Computed values

Task: estimate the HSE06 result for cobalt incorporated on the iridium sublattice (site 2 of 3) in orthorhombic FeIr$_4$P$_3$Y$_2$ [C222] (1 of 12 replaced).
Answer: substitution energy 0.89 eV

Task: estimate the HSE06 result for aluminum incorporated on the palladium sublattice (site 2 of 2) in alpha-NbPd$_3$ (1 of 27 replaced).
Answer: substitution energy -0.12 eV

Q: What does HSE06 give for Mg substituting for Ti (site 2 of 4) in Ti7CuAl6 [P2/m] (1 in 14) (remark: doubtful: it includes the strain energy of another functional's geometry)?
A: The substitution energy is 0.92 eV.

Task: estimate the PBEsol result for Te substituting for As in Cd2Ge2P3As [C2] (1 in 4) (remark: doubtful).
Answer: substitution energy 0.65 eV

Task: estimate the r2SCAN result for titanium incorporated on the manganese sublattice in C38-type AlGeMn (1 of 8 replaced).
Answer: substitution energy -0.53 eV

Task: estimate the PBEsol result for silicon incorporated on the arsenic sublattice (9-fold site) in hexagonal As$_4$Rh$_6$Sc [P$\bar{6}$m2] (1 of 12 replaced).
Answer: substitution energy -1.28 eV

Task: estimate the optB88-vdW result for lead incorporated on the calcium sublattice in hexagonal BaCaS$_2$ [P6$_3$/mmc] (1 of 8 replaced) (remark: doubtful: it includes the strain energy of another functional's geometry).
Answer: substitution energy 3.46 eV

Q: What does PET-OMat-S (machine-learned potential) give for copper incorporated on the ruthenium sublattice in tetragonal P$_2$Ru$_2$Sr [I4/mmm] (1 of 10 replaced)?
A: The substitution energy is 1.33 eV.

Task: estimate the PET-OMat-S (machine-learned potential) result for nickel incorporated on the rhodium sublattice in cubic PuRh$_3$ [Pm$\bar{3}$m] (1 of 24 replaced).
Answer: substitution energy 0.32 eV

Task: estimate the vdW-DF2 result for Sc substituting for Cu (site 2 of 2) in Cu2ZnGeTe4 [I-4] (1 in 8) (remark: doubtful: it includes the strain energy of another functional's geometry).
Answer: substitution energy -1.93 eV

Q: What does optPBE-vdW give for Rh substituting for Mo in wolframite-type NiMoO4 [P2/c] (1 in 8) (remark: not the ground state; doubtful: it includes the strain energy of another functional's geometry)?
A: The substitution energy is 5.86 eV.

Q: What does r²SCAN+rVV10 give for platinum incorporated on the silicon sublattice in orthorhombic CdCu$_2$S$_4$Si [Pmn2$_1$] (1 of 4 replaced)?
A: The substitution energy is 3.05 eV.